Computed values

formula  case  method  remark  segregation energy from its most stable form, which pushes one Co off its site into an interstice, in bulk CoSi2 (negative if bound) (most stable site) [eV]
interstitial F at the coincidence interface of Si-terminated CoSi2(111) with two sheets of graphene  one solute atom per 1.10 nm², matched at 3:7 surface cells, rotated by 10.9°, graphene strained by 0.1% and 0.1%  r2SCAN+rVV10  not checked against measurements; an idealized interface, with no sites tried inside the graphene  -2.67